First-principles data

Calculations on an arsenic dopant on an oxygen site in monoclinic HfO$_2$ (space group P2$_1$/c) (on the O site with 3 Hf neighbours at a mean 2.08 Å, net spin 0 μB at charge +3 and 1 μB at charge +2, in a metastable form at charge +3) with DFT (r2SCAN) (remark: it has rearranged away from the named sites; one charge is never the lowest (negative U); the host also self-traps holes; such energies were too low in their lab check) yield a vertical emission energy if radiative (hole capture at charge +2) of 0.51 eV and a vertical photoionization energy (hole release from charge +3) of 3.52 eV.
With hybrid DFT (HSE06), we obtain for an iron dopant on a germanium site in cristobalite-like GeSe$_2$ (space group I$\bar{4}$2d) (remark: this method missed its lab check on levels) a zero phonon line (hole capture at charge -2) of 1.75 eV, a relaxation energy (hole capture at charge -2) of 0.19 eV, a mean phonon energy (hole capture at charge -2) of 31 meV, a lower bound on the Huang Rhys factor (hole capture at charge -2) of 6.3, a classical barrier to nonradiative capture (hole capture at charge -2) of 3.09 eV and an emission peak if radiative (hole capture at charge -2) of 1.55 eV.
Calculations on an oxygen–silicon divacancy in alpha-quartz SiO$_2$ (net spin 0 μB at charge 0 and 1 μB at charge -1, in a metastable form at charge -1) with hybrid DFT (HSE06) yield a transition level above valence band (0/-1) of 3.80 eV and a transition level below conduction band (0/-1) of 4.02 eV.
With rev-vdW-DF2, we obtain for the band of the O-H stretch of hydrogen-bonded OH bonded to two Al (one mode per cell) at the reacting site before the step O-H* + Hf(OMe)4 → O-Hf(OMe)3* + MeOH on hydroxylated α-Al2O3(0001), with 15.3 bridging OH per nm² (1.4 nm² cell) (remark: such values missed their lab check in r2SCAN+rVV10) a harmonic wavenumber of 3428 cm-1.
Calculations on an O atom (bonded to 1 In and 2 Ga; 3.17 Å from the defect) at an O vacancy holding one H (charge +1; as H on metal; the missing O was bonded to 3 In and 1 Ga; nearest metals In at 1.9 Å, In at 2.1 Å, Ga at 2.4 Å, In at 2.4 Å and Ga at 3.3 Å) in glassy InGaZnO$_4$ with LAK on r2SCAN geometries (remark: such values missed their lab check; a learned potential made the glass; includes a lasting rearrangement of the glass) yield a quadrupole coupling C_Q of ¹⁷O of 4.57 MHz.
Calculations on an isolated Ga⁰–Tl⁰ atom pair (lowest electronic state found, the interaction energy over the bare nuclei's repulsion) with scalar-relativistic r2SCAN (remark: not checked against measurements; lacks spin-orbit coupling, which matters here) yield a screening function (1.1 Å apart) of 0.00404, a screening function (1.2 Å apart) of 0.00278, a screening function (1.3 Å apart) of 0.00191, a screening function (1.4 Å apart) of 0.00131, a screening function (1.5 Å apart) of 0.000895 and a screening function (1.6 Å apart) of 0.000599.
Calculations on the dissociation of N(CH$_3$)$_2$* into CH$_3$NCH$_2$* and H* on Si-terminated hexagonal MoSi$_2$(10$\bar{1}$1) with harmonic transition-state theory on rev-vdW-DF2 (remark: this method missed its lab check on barriers) yield a log10 of the forward rate constant in s⁻¹ (200 °C) of 3.0, a log10 of the forward rate constant in s⁻¹ (300 °C) of 4.8, a log10 of the forward rate constant in s⁻¹ (400 °C) of 6.0 and a log10 of the backward rate constant in s⁻¹ (300 °C, per site at unit coverages) of 3.5.
Calculations on a lead dopant on a silicon site in zinc-blende GeSi (space group F$\bar{4}$3m) (ordered model, neutral, 1e20 defects/cm³) with HSE06 (partly with r2SCAN force constants) + T-matrix and Boltzmann transport (remark: the same calculation in r2SCAN missed its lab check; the real, disordered material conducts heat much less well) yield a mean phonon-defect scattering rate (0.5 THz) of 0.069 ns⁻¹, a mean phonon-defect scattering rate (1 THz) of 2.1 ns⁻¹, a mean phonon-defect scattering rate (1.5 THz) of 98 ns⁻¹, a mean phonon-defect scattering rate (2 THz) of 110 ns⁻¹, a mean phonon-defect scattering rate (3 THz) of 52 ns⁻¹ and a mean phonon-defect scattering rate (4 THz) of 54 ns⁻¹.